At the harmonic transition-state theory on rev-vdW-DF2 level, the reaction cyclo[CH2CH2CH2CHCH]* → cyclo[CH2CH2CHCHCH]* + H* on N-terminated ε-TaN(10-11) (remark: this method missed its lab check on barriers) shows a log10 of the forward rate constant in s⁻¹ (200 °C) of 7.4, a log10 of the forward rate constant in s⁻¹ (300 °C) of 8.3, a log10 of the forward rate constant in s⁻¹ (400 °C) of 9.1, a log10 of the backward rate constant in s⁻¹ (300 °C, per site at unit coverages) of 2.8 and a log10 of the reaction probability per collision from the gas (300 °C) of 0.0.